Calculated properties

Crystal; Space group; Case; Theory; Remark; ρ₀λ product along a (constant mean free path approximation) [×10⁻¹⁶ Ω m²]; ρλ along the b axis at constant λ [×10⁻¹⁶ Ω m²]; Resistivity–mean free path product for transport along c, constant-λ approximation [×10⁻¹⁶ Ω m²]; ρλ averaged over directions at constant λ [×10⁻¹⁶ Ω m²]
Mg2Cu; Fddd; with a the shortest axis and c the longest; RPBE; not checked against measurements; 11.8; 13.0; 15.9; 13.3